Simulation summary

According to r²SCAN, an O atom (bonded to 1 In and 2 Ga; 2.98 Å from the defect) at interstitial H (charge -1; as H on metal; nearest metals Ga at 1.6 Å, Ga at 1.8 Å, Zn at 2.8 Å, Ga at 3.1 Å and In at 3.2 Å) in non-crystalline In–Ga–Zn oxide with [In]:[Ga]:[Zn] = 1:4:1 (remark: not checked against measurements; a learned potential made the glass; usually not the lowest form at this charge; without the cell's charged background, about 0.2 eV higher per unit of positive charge; with the core hole its sign may differ) has an O 1s BE shift (initial state only) vs. mean O BE of the defect-free film of -0.07 eV and an initial-state ΔBE(O 1s) vs. the same atom without the defect of -0.10 eV.
At the r²SCAN level, an O atom (bonded to 3 In and 1 Ga; 2.92 Å from the defect) at interstitial H (charge -1; as H on metal; nearest metals In at 1.8 Å, Ga at 1.9 Å, Ga at 2.7 Å, Ga at 3.2 Å and In at 3.2 Å) in non-crystalline In–Ga–Zn oxide with [In]:[Ga]:[Zn] = 2:1:1 (remark: not checked against measurements; a learned potential made the glass; the structure isn't a minimum in HSE06; usually not the lowest form at this charge; includes a lasting rearrangement of the glass; without the cell's charged background, about 0.2 eV higher per unit of positive charge; with the core hole its sign may differ) shows an O 1s BE shift (initial state only) vs. mean O BE of the defect-free film of 0.87 eV and an initial-state ΔBE(O 1s) vs. the same atom without the defect of -0.22 eV.
According to r²SCAN, an O atom (bonded to 3 Ga; 3.99 Å from the defect) at an O vacancy holding two H (charge +2; as one H on metal and a hydroxyl; the missing O was bonded to 3 Ga; nearest metals Ga at 1.8 Å, Ga at 1.9 Å, Ga at 2.3 Å, Ga at 3.0 Å and Ga at 3.7 Å) in a-Ga$_{2}$O$_{3}$ (remark: not checked against measurements; a learned potential made the glass; without the cell's charged background, about 0.2 eV higher per unit of positive charge; with the core hole its sign may differ) has an O 1s BE shift (initial state only) vs. mean O BE of the defect-free film of -0.07 eV and an initial-state ΔBE(O 1s) vs. the same atom without the defect of 0.09 eV.
At the r²SCAN level, an O atom (bonded to 1 In and 3 Zn; 3.02 Å from the defect) at interstitial H (charge -1; as H on metal; nearest metals Zn at 1.6 Å, Zn at 1.7 Å, Zn at 3.2 Å, Zn at 3.2 Å and Zn at 3.2 Å) in amorphous In-Zn-O with In:Zn = 1:2 (remark: not checked against measurements; a learned potential made the glass; usually not the lowest form at this charge; without the cell's charged background, about 0.2 eV higher per unit of positive charge; with the core hole its sign may differ) shows an O 1s BE shift (initial state only) vs. mean O BE of the defect-free film of -0.12 eV and an initial-state ΔBE(O 1s) vs. the same atom without the defect of -0.17 eV.
At the r²SCAN level, an O atom (bonded to 1 In and 2 Ga; 2.55 Å from the defect) at an O vacancy with one H 3.5 Å away (charge -1; as H on metal; the missing O was bonded to 3 In and 1 Ga; the metals nearest to the vacant site are In at 1.6 Å, In at 1.8 Å, In at 2.2 Å, Zn at 3.5 Å and Ga at 3.6 Å) in a-InGaZnO$_{4}$ (remark: not checked against measurements; a learned potential made the glass; metals trap two of the electrons, and in HSE06 such forms are almost never as stable as charge +1; without the cell's charged background, about 0.2 eV higher per unit of positive charge; with the core hole its sign may differ) shows an O 1s BE shift (initial state only) vs. mean O BE of the defect-free film of -0.16 eV and an initial-state ΔBE(O 1s) vs. the same atom without the defect of 0.15 eV.
At the r²SCAN level, an O atom (bonded to 4 In; 2.74 Å from the defect) at interstitial H (charge -1; as H on metal; nearest metals Zn at 1.7 Å, In at 2.2 Å, In at 2.4 Å, Zn at 3.1 Å and In at 3.1 Å) in amorphous In-Zn-O with In:Zn = 5:1 (remark: not checked against measurements; a learned potential made the glass; usually not the lowest form at this charge; includes a lasting rearrangement of the glass; without the cell's charged background, about 0.2 eV higher per unit of positive charge; with the core hole its sign may differ) shows an O 1s BE shift (initial state only) vs. mean O BE of the defect-free film of -0.20 eV and an initial-state ΔBE(O 1s) vs. the same atom without the defect of -0.16 eV.
At the r²SCAN level, an O atom (of a hydroxyl; neighbours Zn at 2.01 Å (which has 4 O), Zn at 2.05 Å (4 O), Zn at 2.16 Å (4 O); H at 1.002 Å; 1.0 Å from the defect) at interstitial H (charge +1; as a hydroxyl; nearest metals Zn at 2.3 Å, Zn at 2.3 Å, Zn at 2.4 Å, Zn at 2.6 Å and Zn at 2.9 Å) in amorphous Ga-Zn-O with Ga:Zn = 1:5 (remark: not checked against measurements; a learned potential made the glass; without the cell's charged background, about 0.2 eV higher per unit of positive charge; with the core hole its sign may differ) shows an O 1s BE shift (initial state only) vs. mean O BE of the defect-free film of 0.88 eV and an initial-state ΔBE(O 1s) vs. the same atom without the defect of 1.01 eV.
According to r²SCAN, an O atom (bonded to 1 In and 2 Ga; 3.60 Å from the defect) at interstitial H (charge -1; as a hydroxyl; nearest metals Ga at 2.4 Å, Ga at 2.5 Å, In at 2.6 Å, Ga at 3.0 Å and Ga at 3.1 Å) in amorphous In-Ga-O with In:Ga = 1:5 (remark: not checked against measurements; a learned potential made the glass; metals trap two of the electrons, and in HSE06 such forms are almost never as stable as charge +1; without the cell's charged background, about 0.2 eV higher per unit of positive charge; with the core hole its sign may differ) has an O 1s BE shift (initial state only) vs. mean O BE of the defect-free film of -0.07 eV and an initial-state ΔBE(O 1s) vs. the same atom without the defect of -0.25 eV.
According to r²SCAN, an O atom (bonded to 1 Ga and 3 Zn; 2.87 Å from the defect) at an O vacancy holding one H (charge +1; as H on metal; the missing O was bonded to 1 Ga and 3 Zn; nearest metals Ga at 1.8 Å, Zn at 2.0 Å, Zn at 2.3 Å, Zn at 3.1 Å and Ga at 3.4 Å) in amorphous Ga-Zn-O with Ga:Zn = 1:2 (remark: not checked against measurements; a learned potential made the glass; includes a lasting rearrangement of the glass; without the cell's charged background, about 0.2 eV higher per unit of positive charge; with the core hole its sign may differ) has an O 1s BE shift (initial state only) vs. mean O BE of the defect-free film of 0.84 eV and an initial-state ΔBE(O 1s) vs. the same atom without the defect of 0.10 eV.
According to r²SCAN, an O atom (bonded to 2 In and 1 Ga; 2.99 Å from the defect) at an O vacancy (charge +2; the missing O was bonded to 4 In; nearest metals In at 2.3 Å, In at 2.4 Å, In at 2.5 Å, In at 2.8 Å and In at 3.0 Å) in amorphous In-Ga-O with In:Ga = 2:1 (remark: not checked against measurements; a learned potential made the glass; without the cell's charged background, about 0.2 eV higher per unit of positive charge; with the core hole its sign may differ) has an O 1s BE shift (initial state only) vs. mean O BE of the defect-free film of 0.06 eV and an initial-state ΔBE(O 1s) vs. the same atom without the defect of 0.19 eV.
According to r²SCAN, an O atom (bonded to 2 In and 2 Zn; 2.91 Å from the defect) at an O vacancy (charge 0; the missing O was bonded to 3 In; nearest metals In at 1.8 Å, In at 2.0 Å, In at 2.5 Å, Zn at 3.4 Å and Ga at 3.5 Å) in non-crystalline In–Ga–Zn oxide with [In]:[Ga]:[Zn] = 2:3:1 (remark: not checked against measurements; a learned potential made the glass; with the core hole its sign may differ) has an O 1s BE shift (initial state only) vs. mean O BE of the defect-free film of -0.10 eV and an initial-state ΔBE(O 1s) vs. the same atom without the defect of 0.31 eV.
At the r²SCAN level, an O atom (bonded to 1 In and 2 Zn; to 2 In and 2 Zn without the defect; 3.49 Å from the defect) at an O vacancy with one H 3.2 Å away (charge -1; as H on metal; the missing O was bonded to 1 In, 1 Ga and 1 Zn; the metals nearest to the vacant site are In at 1.7 Å, In at 2.0 Å, In at 2.3 Å, Zn at 2.3 Å and Zn at 3.7 Å) in non-crystalline In–Ga–Zn oxide with [In]:[Ga]:[Zn] = 5:1:6 (remark: not checked against measurements; a learned potential made the glass; the structure isn't a minimum in HSE06; metals trap two of the electrons, and in HSE06 such forms are almost never as stable as charge +1; without the cell's charged background, about 0.2 eV higher per unit of positive charge; with the core hole its sign may differ) shows an O 1s BE shift (initial state only) vs. mean O BE of the defect-free film of 0.08 eV and an initial-state ΔBE(O 1s) vs. the same atom without the defect of -0.35 eV.
At the r²SCAN level, an O atom (bonded to 4 Zn; 2.65 Å from the defect) at an O vacancy with one H 3.5 Å away (charge -1; as H on metal; the missing O was bonded to 1 In and 3 Zn; the metals nearest to the vacant site are In at 1.6 Å, Zn at 1.9 Å, Zn at 2.6 Å, Zn at 2.6 Å and Zn at 3.0 Å) in amorphous In-Zn-O with In:Zn = 1:5 (remark: not checked against measurements; a learned potential made the glass; metals trap two of the electrons, and in HSE06 such forms are almost never as stable as charge +1; includes a lasting rearrangement of the glass; without the cell's charged background, about 0.2 eV higher per unit of positive charge; with the core hole its sign may differ) shows an O 1s BE shift (initial state only) vs. mean O BE of the defect-free film of 0.49 eV and an initial-state ΔBE(O 1s) vs. the same atom without the defect of 0.46 eV.
At the r²SCAN level, an O atom (neighbours Ga at 1.80 Å (which has 4 O), Ga at 1.85 Å (3 O), Zn at 1.92 Å (4 O); 2.8 Å from the defect) at an O vacancy holding one H (charge -1; as H on metal; the missing O was bonded to 3 Ga; nearest metals Ga at 1.6 Å, Ga at 1.7 Å, Ga at 2.2 Å, Zn at 3.3 Å and Ga at 3.5 Å) in amorphous Ga-Zn oxide (Ga:Zn = 2:1) (remark: not checked against measurements; a learned potential made the glass; metals trap two of the electrons; without the cell's charged background, about 0.2 eV higher per unit of positive charge; with the core hole its sign may differ) shows an O 1s BE shift (initial state only) vs. mean O BE of the defect-free film of -0.64 eV and an initial-state ΔBE(O 1s) vs. the same atom without the defect of -0.49 eV.
At the r²SCAN level, an O atom (bonded to 1 In and 2 Zn; 3.82 Å from the defect) at interstitial H (charge +1; as a hydroxyl; nearest metals In at 2.5 Å, In at 2.5 Å, In at 2.8 Å, In at 3.0 Å and In at 3.3 Å) in non-crystalline In–Ga–Zn oxide with [In]:[Ga]:[Zn] = 4:1:1 (remark: not checked against measurements; a learned potential made the glass; without the cell's charged background, about 0.2 eV higher per unit of positive charge; with the core hole its sign may differ) shows an O 1s BE shift (initial state only) vs. mean O BE of the defect-free film of -0.64 eV and an initial-state ΔBE(O 1s) vs. the same atom without the defect of 0.10 eV.
At the r²SCAN level, an O atom (neighbours Ga at 1.88 Å (which has 4 O), Ga at 2.02 Å (5 O), In at 2.29 Å (5 O), In at 2.39 Å (6 O)) in non-crystalline In–Ga–Zn oxide with [In]:[Ga]:[Zn] = 3:2:1 (defect-free quenched configuration #4) (remark: not checked against measurements; a learned potential made the glass) shows an O 1s BE shift (initial state only) vs. mean O BE of the defect-free film of 0.45 eV.
According to r²SCAN, an O atom (bonded to 2 Ga and 1 Zn; 3.10 Å from the defect) at an O vacancy with one H 3.9 Å away (charge -1; as H on metal; the missing O was bonded to 2 Ga and 1 Zn; the metals nearest to the vacant site are Zn at 1.2 Å, Ga at 1.8 Å, Ga at 2.2 Å, Zn at 3.1 Å and Zn at 3.6 Å) in non-crystalline In–Ga–Zn oxide with [In]:[Ga]:[Zn] = 1:3:2 (remark: not checked against measurements; a learned potential made the glass; metals trap two of the electrons, and in HSE06 such forms are almost never as stable as charge +1; includes a lasting rearrangement of the glass; without the cell's charged background, about 0.2 eV higher per unit of positive charge; with the core hole its sign may differ) has an O 1s BE shift (initial state only) vs. mean O BE of the defect-free film of 0.28 eV and an initial-state ΔBE(O 1s) vs. the same atom without the defect of 0.20 eV.
At the r²SCAN level, an O atom (bonded to 1 Ga and 2 Zn; to 1 Ga and 3 Zn without the defect; 2.73 Å from the defect) at an O vacancy (charge 0; the missing O was bonded to 1 Ga and 3 Zn; nearest metals Ga at 1.6 Å, Zn at 1.7 Å, Zn at 1.8 Å, Zn at 2.7 Å and Zn at 3.0 Å) in non-crystalline In–Ga–Zn oxide with [In]:[Ga]:[Zn] = 1:3:6 (remark: not checked against measurements; a learned potential made the glass; with the core hole its sign may differ) shows an O 1s BE shift (initial state only) vs. mean O BE of the defect-free film of -0.13 eV and an initial-state ΔBE(O 1s) vs. the same atom without the defect of -0.19 eV.
At the r²SCAN level, an O atom (bonded to 3 In and 1 Ga; 3.13 Å from the defect) at an O vacancy (charge +2; the missing O was bonded to 2 In and 1 Ga; nearest metals Ga at 2.0 Å, In at 2.2 Å, In at 2.5 Å, Ga at 3.3 Å and Zn at 3.6 Å) in non-crystalline In–Ga–Zn oxide with [In]:[Ga]:[Zn] = 2:1:2 (remark: not checked against measurements; a learned potential made the glass; includes a lasting rearrangement of the glass; without the cell's charged background, about 0.2 eV higher per unit of positive charge; with the core hole its sign may differ) shows an O 1s BE shift (initial state only) vs. mean O BE of the defect-free film of 0.35 eV and an initial-state ΔBE(O 1s) vs. the same atom without the defect of 0.30 eV.
At the r²SCAN level, an O atom (neighbours Ga at 1.93 Å (which has 5 O), Zn at 2.02 Å (5 O), Ga at 2.05 Å (5 O), In at 2.20 Å (5 O); 2.44 Å from the defect) at interstitial H (charge -1; as H on metal; nearest metals Zn at 1.8 Å, Ga at 1.8 Å, Zn at 2.2 Å, Zn at 2.5 Å and Zn at 2.7 Å) in amorphous In-Ga-Zn oxide (In:Ga:Zn = 1:1:4) (remark: not checked against measurements; a learned potential made the glass; usually not the lowest form at this charge; without the cell's charged background, about 0.2 eV higher per unit of positive charge; with the core hole its sign may differ) shows an O 1s BE shift (initial state only) vs. mean O BE of the defect-free film of -0.40 eV and an initial-state ΔBE(O 1s) vs. the same atom without the defect of -0.27 eV.
According to r²SCAN, an O atom (bonded to 1 In, 1 Ga and 3 Zn; 3.64 Å from the defect) at interstitial H (charge -1; as a hydroxyl; nearest metals Zn at 2.3 Å, Zn at 2.4 Å, Zn at 2.6 Å, Ga at 2.8 Å and Ga at 3.5 Å) in non-crystalline In–Ga–Zn oxide with [In]:[Ga]:[Zn] = 1:2:1 (remark: not checked against measurements; a learned potential made the glass; metals trap two of the electrons, and in HSE06 such forms are almost never as stable as charge +1; includes a lasting rearrangement of the glass; without the cell's charged background, about 0.2 eV higher per unit of positive charge; with the core hole its sign may differ) has an O 1s BE shift (initial state only) vs. mean O BE of the defect-free film of -0.04 eV and an initial-state ΔBE(O 1s) vs. the same atom without the defect of -0.27 eV.
According to r²SCAN, an O atom (bonded to 1 In and 3 Ga; 2.91 Å from the defect) at an O vacancy holding one H (charge -1; as H on metal; the missing O was bonded to 2 In and 2 Ga; nearest metals Ga at 2.3 Å, In at 2.3 Å, Ga at 2.5 Å, In at 2.7 Å and Ga at 2.8 Å) in amorphous In-Ga-O with In:Ga = 1:1 (remark: not checked against measurements; a learned potential made the glass; it may ionize in a larger cell; metals trap two of the electrons, and in HSE06 such forms are almost never as stable as charge +1; without the cell's charged background, about 0.2 eV higher per unit of positive charge; with the core hole its sign may differ) has an O 1s BE shift (initial state only) vs. mean O BE of the defect-free film of 0.84 eV and an initial-state ΔBE(O 1s) vs. the same atom without the defect of 0.20 eV.
According to r²SCAN, an O atom (bonded to 4 Ga; 3.18 Å from the defect) at an O vacancy (charge 0; the missing O was bonded to 3 Ga and 1 Zn; nearest metals Ga at 1.6 Å, Ga at 1.8 Å, Ga at 2.1 Å, Zn at 2.7 Å and Ga at 3.5 Å) in amorphous Ga-Zn-O with Ga:Zn = 5:1 (remark: not checked against measurements; a learned potential made the glass; with the core hole its sign may differ) has an O 1s BE shift (initial state only) vs. mean O BE of the defect-free film of -0.44 eV and an initial-state ΔBE(O 1s) vs. the same atom without the defect of -0.21 eV.
At the r²SCAN level, an O atom (bonded to 2 In and 1 Ga; to 3 In and 1 Ga without the defect; 3.10 Å from the defect) at interstitial H (charge -1; as H on metal; nearest metals In at 1.8 Å, In at 2.8 Å, Zn at 2.9 Å, Ga at 3.2 Å and In at 3.2 Å) in non-crystalline In–Ga–Zn oxide with [In]:[Ga]:[Zn] = 10:1:1 (remark: not checked against measurements; a learned potential made the glass; usually not the lowest form at this charge; includes a lasting rearrangement of the glass; without the cell's charged background, about 0.2 eV higher per unit of positive charge; with the core hole its sign may differ) shows an O 1s BE shift (initial state only) vs. mean O BE of the defect-free film of 0.20 eV and an initial-state ΔBE(O 1s) vs. the same atom without the defect of 0.25 eV.